CoGa on GaN(000-1) | r²SCAN | areal energy density of the interface 0.97 J m⁻²
Sc5Si3/silicon(110) interface, with segregated Cl | r²SCAN | areal energy density of the interface 0.08 J m⁻²
Nb3Pb/AlGaN2(0001) interface | r²SCAN | areal energy density of the interface 0.71 J m⁻²
ZrZn2 on SiGe(110) | r²SCAN | areal energy density of the interface 0.17 J m⁻²
NbPd3 on β-Ga2O3(010) | r²SCAN | areal energy density of the interface 1.52 J m⁻²
HfNi2Si2/zinc oxide (0001) interface | r²SCAN | areal energy density of the interface -1.47 J m⁻²
HfGa3/6H-SiC(000-1) interface | r²SCAN | areal energy density of the interface 1.65 J m⁻²
Cd on AlN(10-10) | r²SCAN | areal energy density of the interface 1.83 J m⁻²